DFT results

| formula | symmetry | system | theory | remark | result |
|---|---|---|---|---|---|
| zircon-type hafnium(IV) silicate | - | Sn at the Hf position (Sn_{Hf}), charge -2, atom: O with 1 Si at 1.60 Å, 1 Hf at 2.10 Å and 1 Sn at 2.31 Å, 2.3 Å from the defect | DFT-r2SCAN | - | net Bader charge on O in the ground state -1.49 e; O Bader charge variation ΔQ with respect to the perfect lattice -0.01 e |
| α-quartz germanium(IV) oxide | P3121, No. 152 | H–vacancy defect pair (H_{i}–V_{O}), charge +1 | DFT-r2SCAN | the vacancy's electrons may be shared out unevenly | O Bader charge (one atom, 3.9 Å from the defect center) -1.24 e; O Bader charge (one atom, 4.2 Å from the defect center) -1.27 e; O Bader charge (one atom, 4.4 Å from the defect center) -1.26 e |
| α-cristobalite SiO2(101) surface with 4.9 single silanol groups per nm² | - | surface O atom (bonded to Si, and to Mg of the adsorbate; 0.3 Å below the adsorbate-free surface's top heavy atom) beside the adsorbed product of the step O-Mg(C5H5)* + H2O → O-Mg(OH)* + CpH (earlier: MgCp2 binds at O-H and loses Cp as CpH), coverage 0.61 per nm² | r²SCAN on r²SCAN+rVV10 geometries | the product may have lower forms | O Bader charge (ground state) -1.60 e; QTAIM charge of O in the presence of the core hole, including the hole's charge -0.85 e |
| clean α-Al2O3(0001) | - | O atom (bonded to H and C) of intact adsorbed HCOOH, coverage 0.73 per nm² | r²SCAN on r²SCAN+rVV10 geometries | at best metastable, as a reacted form is lower; less sure, as electrons probably drifted into a level that the hole pulls down | QTAIM charge of O in the presence of the core hole, including the hole's charge -0.70 e; increase in the adsorbate's Bader electron population with the core hole (an overestimate of the charge transfer) 0.30 |
| monoclinic zirconium(IV) oxide | P21/c, No. 14 | vanadium at the Zr position, charge +1 | DFT-r2SCAN | - | O Bader charge (one atom, 2.8 Å from the defect center) -1.30 e; Zr Bader charge (one atom, 3.2 Å from the defect center) 2.66 e; Zr Bader charge (one atom, 3.4 Å from the defect center) 2.67 e; average Bader charge of 2 Zr atoms 3.5 Å from the defect center 2.67 e; average Bader charge of 2 Zr atoms 3.6 Å from the defect center 2.66 e; average Bader charge of 2 O atoms 3.6 Å from the defect center -1.29 e |
| indium gallium zinc oxide | P2/m, No. 10 | O self-interstitial (O_{i}), Ga and Zn ordered in rows, charge 0, on the O site with 1 Ga at 1.94 Å and 3 In at 2.21 to 2.23 Å, atom: O with 2 Ga at 1.87 to 1.90 Å and 1 Zn at 1.97 Å, 4.7 Å from the defect | DFT-r2SCAN | - | net Bader charge on O in the ground state -1.31 e; O Bader charge variation ΔQ with respect to the perfect lattice -0.01 e |
| clean Mo(110) | - | O atom (bonded to H and C, and to Mo of the surface) of intact adsorbed CF3COOH, coverage 0.89 per nm² | r²SCAN on r²SCAN+rVV10 geometries | - | O Bader charge (ground state) -1.19 e; QTAIM charge of O in the presence of the core hole, including the hole's charge -0.83 e; increase in the adsorbate's Bader electron population with the core hole (an overestimate of the charge transfer) 0.52 |
| tantalum heminitride | P-31m, No. 162 | diffusion of interstitial O, at the highest saddle for diffusion within the (001) plane, O next to 4 Ta | DFT-r2SCAN | - | Bader charge on O -1.32 e; O Bader volume 9.6 Å^3 |
| hydroxylated monoclinic HfO2(-111), with 2.3 terminal OH and 2.3 bridging OH per nm² | - | surface O atom (bonded to 3 Hf, and to Ru of the adsorbate; 1.4 Å below the adsorbate-free surface's top heavy atom; one of 2 alike) beside the adsorbed product of the step O-H* + Ru(EtCp)2 → O-Ru(EtCp)* + EtCpH, coverage 0.76 per nm² | r²SCAN on r²SCAN+rVV10 geometries | the product may have lower forms | O Bader charge (ground state) -1.31 e; QTAIM charge of O in the presence of the core hole, including the hole's charge -0.82 e; range (max − min) of O 1s shifts over like atoms in the initial-state approximation 0.19 eV |
| Si2N2O | Cmc21 | vacancy of Si next to interstitial H, charge -3, atom: O with 1 H at 1.00 Å and 1 Si at 1.59 Å, 1.0 Å from the defect | DFT-r2SCAN | - | net Bader charge on O in the ground state -1.53 e; O Bader charge variation ΔQ with respect to the perfect lattice 0.11 e |
| gallium sesquioxide | C2/m, No. 12 | β-gallia-type structure, axes b < c < a, β = 104° | DFT-r2SCAN | - | Bader charge of O (on the site beside 3 Ga) -1.30 e; Bader charge of Ga (on the site beside 4 O) 1.91 e; Bader charge of Ga (on the site beside 6 O) 2.00 e; Bader charge of O (on the site beside 4 Ga) -1.31 e |
| zinc monoxide | - | Sc at the Zn position (Sc_{Zn}), charge +1 | DFT-r2SCAN | - | average Bader charge of 4 O atoms 2.0 Å from the defect center -1.30 e; O Bader charge (one atom, 3.1 Å from the defect center) -1.29 e; average Bader charge of 3 Zn atoms 3.2 Å from the defect center 1.27 e; average Bader charge of 7 Zn atoms 3.3 Å from the defect center 1.27 e |
| HfZrO4 | Pc | interstitial N, polar orthorhombic phase, Hf and Zr in alternate (001) planes, charge -1, on the O site with 2 Zr at 2.04 to 2.16 Å and 1 Hf at 2.13 Å | DFT-r2SCAN | - | O Bader charge (one atom, 0.7 Å from the defect center) -0.93 e; Zr Bader charge (one atom, 2.0 Å from the defect center) 2.61 e; Zr Bader charge (one atom, 2.1 Å from the defect center) 2.62 e; Hf Bader charge (one atom, 2.4 Å from the defect center) 2.61 e; O Bader charge (one atom, 2.5 Å from the defect center) -1.34 e; average Bader charge of 2 O atoms 2.7 Å from the defect center -1.33 e |
| cassiterite (tin(IV) oxide) | - | Sb–Ga defect pair (Sb_{Sn}–Ga_{Sn}), charge 0 | DFT-r2SCAN | - | average Bader charge of 2 O atoms 1.3 Å from the defect center -1.27 e; average Bader charge of 2 O atoms 2.5 Å from the defect center -1.28 e; average Bader charge of 2 O atoms 2.6 Å from the defect center -1.29 e; average Bader charge of 4 O atoms 3.4 Å from the defect center -1.29 e; average Bader charge of 2 O atoms 4.0 Å from the defect center -1.29 e; Sn Bader charge (one atom, 4.7 Å from the defect center) 2.58 e |
| rutile TiO2 | P42/mnm | vacancy of Ti, charge -4, atom: O with 2 Ti at 1.80 to 1.81 Å, 2.1 Å from the defect | DFT-r2SCAN | - | net Bader charge on O in the ground state -1.03 e; O Bader charge variation ΔQ with respect to the perfect lattice 0.14 e |
| bare AlN(10-10) | - | O atom (bonded to H and O; donating an H bond to N) of intact adsorbed H2O2, coverage 1.08 per nm² | r²SCAN on r²SCAN+rVV10 geometries | at best metastable, as a reacted form is lower | O Bader charge (ground state) -0.58 e |
| wurtzite BeO | P63mc | vacancy of O next to a vacancy of O, charge +2 | DFT-r2SCAN | the vacancy's electrons may be shared out unevenly | average Bader charge of 2 O atoms 3.5 Å from the defect center -1.73 e; O Bader charge (one atom, 3.9 Å from the defect center) -1.72 e |
| A-type lanthanum sesquioxide | - | H–H defect pair (H_{i}–H_{i}), charge +2, on the O site with 4 La at 2.37 to 2.45 Å | DFT-r2SCAN | - | O Bader charge (one atom, 0.3 Å from the defect center) -1.39 e; La Bader charge (one atom, 2.1 Å from the defect center) 2.04 e; average Bader charge of 2 O atoms 2.6 Å from the defect center -1.42 e; average Bader charge of 3 La atoms 2.7 Å from the defect center 2.08 e; O Bader charge (one atom, 3.2 Å from the defect center) -1.42 e; O Bader charge (one atom, 3.4 Å from the defect center) -1.37 e |
| H:Si0.5Ge0.5(100)-(2×1) with both atoms of every dimer singly H-terminated | - | O atom (in C7H7O; bonded to C, and to Si of the surface) of reacted benzaldehyde (turned into C7H7O (with H from the slab, on Si)), coverage 0.82 per nm² | r²SCAN on r²SCAN+rVV10 geometries | one random arrangement of the alloy; other products may be lower | O Bader charge (ground state) -1.40 e; QTAIM charge of O in the presence of the core hole, including the hole's charge -0.82 e; increase in the adsorbate's Bader electron population with the core hole (an overestimate of the charge transfer) 0.21 |
| the transition state for diffusion of O into the Al/Ni-terminated NiAl(110) surface | - | the most weakly bound atom of an adsorbed layer of 5.7 O atoms/nm² (4 per cell), with the others left on the surface, between its most stable site on the surface and that up to 2.15 Å deep | rev-vdW-DF2 | the saddle leads to a state with another adatom moved | Bader charge on O -1.44 e |
| clean Si(100)-p(2×2) surface with asymmetric dimers | - | O atom (bonded to 2 H, and to Si of the surface) of intact adsorbed H2O, coverage 0.85 per nm² | r²SCAN on r²SCAN+rVV10 geometries | - | O Bader charge (ground state) -1.40 e; QTAIM charge of O in the presence of the core hole, including the hole's charge -0.96 e; increase in the adsorbate's Bader electron population with the core hole (an overestimate of the charge transfer) 0.40 |
| copper dialuminide | I4/mcm, No. 140 | interstitial O atom (O_{i}), θ phase structure, 96-site supercell | DFT-r2SCAN | leaves out electrons at density maxima between the atoms | Bader charge on O -1.82 e |
| cubic Sc2O3 | Ia-3 | vacancy of Sc next to interstitial H, charge -2, on the Sc site with 6 O at 2.08 to 2.16 Å, atom: O with 1 H at 0.99 Å and 3 Sc at 2.17 to 2.23 Å, 1.0 Å from the defect | DFT-r2SCAN | - | net Bader charge on O in the ground state -1.42 e; O Bader charge variation ΔQ with respect to the perfect lattice -0.04 e |
| Co | P63/mmc | O trapped at a vacancy, ferromagnetic, O next to 5 Co | RPBE | - | Bader charge on O -1.02 e; O Bader volume 9.0 Å^3; O magnetic moment 0.19 μB; net magnetic moment change vs. the perfect lattice -0.9 μB |